Computed values

According to r²SCAN, substitutional indium on the tin site in La3Ir2PtSn3 (#157) (1/9 substitution) has a ΔE_sub of 0.25 eV.
At the HSE06 level, Ag substituting for Au in CsRb2Au3As2 (R-3m) (1 in 12) (remark: doubtful: it includes the strain energy of another functional's geometry) shows a ΔE_sub of 0.31 eV.
At the PBEsol level, substitutional cadmium on the silver site (site 13 of 17) in Ag17Cu3 (#1) (1/34 substitution) shows a ΔE_sub of -0.22 eV.
At the PBEsol level, substitutional zinc on the gallium site (3-fold site) in BaMg2Ga6 (#71) (1/24 substitution) shows a ΔE_sub of 0.18 eV.
At the HSE06 level, substitutional silicon on the antimony site in ZrPd2Sb (#194) (1/8 substitution) shows a ΔE_sub of -0.08 eV.
According to PBEsol, Au substituting for Pt (site 3 of 4) in HfPt9Zn2 (P4/mmm) (1 in 18) has a ΔE_sub of 0.26 eV.
According to optB88-vdW, substitutional germanium on the aluminum site in L12 Pt3Al (1/8 substitution) has a ΔE_sub of 1.85 eV.
According to PBEsol, substitutional silicon on the arsenic site in B3As2Sb (#119) (1/10 substitution) has a ΔE_sub of 0.42 eV.
According to PET-OMAD-S (machine-learned potential), substitutional indium on the magnesium site in MgSnPAs (#24) (1/10 substitution) has a ΔE_sub of 0.55 eV.
At the PBEsol level, substitutional tellurium on the phosphorus site in NiAs-type aluminum phosphide (1/18 substitution) (remark: doubtful) shows a ΔE_sub of 0.47 eV.
According to r²SCAN, substitutional bromine on the tellurium site (site 2 of 3) in ordered ZnSe0.5Te0.5 (#8) (1/9 substitution) (remark: doubtful) has a ΔE_sub of 0.96 eV.
According to HSE06, substitutional lanthanum on the lutetium site in M-fergusonite lutetium niobate (1/4 substitution) (remark: doubtful: it includes the strain energy of another functional's geometry) has a ΔE_sub of 0.29 eV.
According to HSE06, Pd substituting for Cu (site 3 of 3) in Sr2Cu4AlGe3 (C222) (1 in 12) has a ΔE_sub of -1.37 eV.
At the HSE06 level, substitutional titanium on the aluminum site in A15 V3Al (1/8 substitution) (remark: doubtful: it includes the strain energy of another functional's geometry) shows a ΔE_sub of 0.84 eV.
At the r²SCAN level, substitutional sodium on the yttrium site (site 1 of 2) in cubic yttrium oxide (1/16 substitution) shows a ΔE_sub of 9.88 eV.
At the r²SCAN level, substitutional cobalt on the gallium site in rock-salt gallium telluride (1/16 substitution) shows a ΔE_sub of 0.84 eV.